Task: estimate the HSE06 hybrid DFT result for Ru7Pt in Fmm2, No. 42.
Answer: DOS near EF (about ±0.2 eV) 0.695 states/eV per atom

Task: estimate the r2SCAN+rVV10 result for TiVC2 in R3m, No. 160.
Answer: DOS near EF (about ±0.2 eV) 0.580 states/eV per atom and Fermi velocity averaged over the Fermi surface 2.457 10⁵ m/s

Q: What does DFT (PBEsol) give for Al2TeS in R3m (on the lattice of Ga2TeS)?
A: The DOS near EF (about ±0.2 eV) is 0.272 states/eV per atom and the Fermi velocity averaged over the Fermi surface is 6.551 10⁵ m/s.

Task: estimate the PBEsol+SOC result for CoPdAg2In in P3m1, No. 156 ((0001)-plane biaxial strain: +2.4%).
Answer: DOS near EF (about ±0.2 eV) 1.040 states/eV per atom, max. atomic spin moment ms 1.898 μ_B and max. abs. orbital moment on a single atom 0.186 μ_B

Task: estimate the DFT (PBEsol) result for Ti2TaW3 in Cmmm, No. 65.
Answer: DOS near EF (about ±0.2 eV) 1.293 states/eV per atom, Voigt–Reuss–Hill shear modulus 67.56 GPa, Hill-averaged Young's modulus 184.1 GPa, VRH Poisson's ratio 0.362, polycrystalline P-wave velocity 4.652 km s⁻¹ and polycrystalline transverse sound velocity 2.163 km s⁻¹

Q: What does r2SCAN meta-GGA give for α-TiPt?
A: The DOS near EF (about ±0.2 eV) is 0.874 states/eV per atom and the Fermi velocity averaged over the Fermi surface is 3.601 10⁵ m/s.

Q: What does DFT (PBEsol) give for BaAg3Ge in I4mm, No. 107 (lattice parameters set to BaAg3Pb values)?
A: The DOS near EF (about ±0.2 eV) is 0.447 states/eV per atom.

Task: estimate the DFT-LDA result for CoIn in Pm-3m, No. 221 (lattice parameters set to RhIn values).
Answer: DOS near EF (about ±0.2 eV) 0.798 states/eV per atom, Fermi velocity averaged over the Fermi surface 3.259 10⁵ m/s, spin polarization near the Fermi level 22.65 % and max. atomic spin moment ms 0.403 μ_B